r2SCAN meta-GGA predicts that a two-dimensional (2D) nanosheet of ZrTaSnSe6 [Cm, #8] (2 layers) has a mean density of states in a window of roughly ±0.2 eV centred on EF of 0.243 states/eV per atom.